Computed values

When SrIrAs2 (R-3m) is calculated with r²SCAN, the Ir NQCC (absolute value) is 192 MHz and the highest nuclear quadrupole resonance frequency of iridium is 95.8 MHz.
We ran r²SCAN on Ag1 Cu1 P1 S4 (I-4) and found that its root-mean-square displacement of silver along the c axis at 298 K is 0.240 Å, its rms thermal displacement of Ag atoms normal to the c axis at 298 K is 0.132 Å, its root-mean-square displacement of copper along the c axis at 298 K is 0.154 Å, its rms thermal displacement of Cu atoms normal to the c axis at 298 K is 0.123 Å, its root-mean-square displacement of phosphorus along the c axis at 298 K is 0.108 Å and its rms thermal displacement of P atoms normal to the c axis at 298 K is 0.109 Å.
When the 197Au Mössbauer spectrum of HfAuIn (I4/mmm) is calculated with r²SCAN, the Au quadrupole splitting is -1.63 mm/s, the principal component of the electric field gradient at the gold site is -15.4 ×10²¹ V/m² and the asymmetry parameter of the electric field gradient at Au is 0.00.
We ran r²SCAN on Al3 Au1 Ba2 Ga4 (P-4m2) and found that its Au NQCC (absolute value) is 73.0 MHz and its highest nuclear quadrupole resonance frequency of gold is 36.5 MHz.
We ran r²SCAN on CsHgRhF6 (P312) and found that its principal component of the electric field gradient at the mercury site is 16.3 ×10²¹ V/m² and its asymmetry parameter of the electric field gradient at Hg is 0.00.
When Ir1 Ti2 Zn1 (Cmcm) is calculated with r²SCAN, the Ir NQCC (absolute value) is 133 MHz and the highest nuclear quadrupole resonance frequency of iridium is 67.7 MHz.
When the Coᵢ defect in tantalum-oxygen glass (28.6 at.% Ta and 71.4 at.% O) (averaged over sites, Fermi level at the valence band maximum, referenced to fcc Co) is calculated with r²SCAN (remark: the same calculation in HSE06 failed its lab check; a learned potential made the glass), the E_f (q = +4) is -5.59 eV, the E_f (q = +3) is -5.46 eV, the E_f (q = +2) is -4.49 eV, the E_f (q = +1) is -1.55 eV and the E_f (q = 0) is 2.16 eV.
When the 197Au Mössbauer effect in Au2 La2 Si3 (Cmcm) is calculated with r²SCAN, the Au quadrupole splitting is 1.24 mm/s, the principal component of the electric field gradient at the gold site is 10.2 ×10²¹ V/m² and the asymmetry parameter of the electric field gradient at Au is 1.
When F-43m GaSb(100) on P-4m2 InGaSb2(001) [zincblende (100)], fit 4 is calculated with HSE06 (remark: not checked against measurements), the valence band offset of the film with respect to the substrate is -0.09 eV.
We ran r²SCAN with HSE06 band edges on the V_{O} defect in Ca1 O12 S3 Zr1 (R3c) (at (0.03, 0.21, 0.56) on the 18b Wyckoff position) (remark: further charges may be stable) and found that its trap level Et − Ev (+2/+1) is 1.66 eV and its trap depth Ec − Et (+2/+1) is 4.25 eV.
We ran r²SCAN on Fe2 Nb1 Sc1 (Fm-3m) and found that its Curie-Weiss temperature θCW is 193 K.
We ran r²SCAN+rVV10 on the 197Au Mössbauer effect in Au1 La2 Sc1 Te5 (Cmc2₁) and found that its Au quadrupole splitting is 1.40 mm/s, its principal component of the electric field gradient at the gold site is 12.7 ×10²¹ V/m² and its asymmetry parameter of the electric field gradient at Au is 0.49.
When the ZnSe/ZnTe₀.₃₁₂₅S₀.₆₈₇₅ heterojunction grown on ZnSe(001) is calculated with HSE06 + SOC (remark: the hole barrier from the first layer into the second missed its lab check), the conduction band offset of the second layer with respect to the first layer is 0.206 eV.
We ran r²SCAN + SOC on Ba1 S5 Sn2 (Pccn) and found that its intrinsic Saa(900 K) is -423 μV K⁻¹ and its Seebeck tensor component Sbb at 900 K without doping is -719 μV K⁻¹.
We ran r²SCAN on In1 Ir2 Ni1 Zn2 Zr3 (Amm2) and found that its principal component of the electric field gradient at the iridium site is 32.2 ×10²¹ V/m² and its asymmetry parameter of the electric field gradient at Ir is 0.19.
When Br3 O1 Rb6 (R-3c) is calculated with r²SCAN+rVV10, the O NQCC (absolute value) is 0.052 MHz, the highest nuclear quadrupole resonance frequency of oxygen is 0.016 MHz, the principal component of the electric field gradient at the bromine site is -0.79 ×10²¹ V/m², the asymmetry parameter of the electric field gradient at Br is 0.54, the Br NQCC (absolute value) is 5.92 MHz and the highest nuclear quadrupole resonance frequency of bromine is 3.10 MHz.
When the rhombohedral CdCl₂(0001)/tetragonal Bi₂O₂Te(101) interface is calculated with r²SCAN+rVV10, the interface dipole is 0.01 eV.
We ran r²SCAN with HSE06 band edges on Bi on Ga's site in Ca2BiGaO6 (P21/c) (in equilibrium with the phases into which the crystal would decompose) (remark: further charges may be stable) and found that its defect formation energy with EF halfway between the VBM and CBM is -0.77 eV.
We ran optB88-vdW on Cs-I (remark: from a calculation that gave no moduli) and found that its elastic constant C11 is 2.5 GPa, its elastic constant C12 is 2.2 GPa, its elastic constant C13 is 2.2 GPa and its elastic constant C33 is 2.5 GPa. Measurements on it find a C11 of 2.47 GPa (bcc) and a C12 of 2.1 GPa (bcc, 298 K).
When BaSr3Ca3 (R-3) is calculated with r²SCAN, the number of electrons in occupied 5p states per Ba atom is 6.0 and the EF-referenced center of mass of the occupied Ba 5p partial DOS is -14.59 eV.
When the 193Ir Mössbauer effect in Ir3 La8 (R-3) is calculated with r²SCAN, the Ir quadrupole splitting is -3.27 mm/s, the principal component of the electric field gradient at the iridium site is -20.7 ×10²¹ V/m² and the asymmetry parameter of the electric field gradient at Ir is 0.38.
We ran r²SCAN with HSE06 band edges on the V_{F} defect in F1 N1 Sr2 (Fd-3m) (under the most favorable growth conditions for the defect) and found that its defect formation energy with EF halfway between the VBM and CBM is 0.22 eV.
When Cl8 Cs2 Hg2 Pd1 (C2/m) is calculated with r²SCAN+rVV10, the Hg NQCC (absolute value) is 464 MHz and the highest nuclear quadrupole resonance frequency of mercury is 235 MHz.
We ran r²SCAN with HSE06 band edges on La on Ba's site in BaCu2O2 (I41/amd) (remark: further charges may be stable) and found that its trap level Et − Ev (+1/0) is 2.56 eV.